First-principles data

| compound | space group | theory | elastic shear modulus [GPa] | modulus of elasticity [GPa] | Poisson's coefficient ν | theoretical density [g/cm³] | incompressibility K [GPa] | A^U |
|---|---|---|---|---|---|---|---|---|
| V4ZnC2Sb | P-6m2 | r2SCAN meta-GGA | 80.8 | 206 | 0.28 | 6.74 | 154 | 0.03 |
| BaAg2SiTe2Se2 | C2, monoclinic | r2SCAN+rVV10 | 14.2 | 37.3 | 0.31 | 5.79 | 29.6 | 1.3 |